- Ru3Al2Sn (space group P-3m1, trigonal), using the Fe3Al2Sn cell parameters: DFT-r2SCAN (remark: without LO-TO splitting) highest phonon wavenumber at q = 0 (without LO–TO splitting) 340 cm-1